formula; functional; ideal work of separation (W_sep) [J/m²]; shortest nearest-neighbor distance across the interface [angstrom]; interfacial dipole energy [eV]
CdF2(110)/Ta3N5(001) stack; r2SCAN+rVV10; 1.94; 1.99; 0.793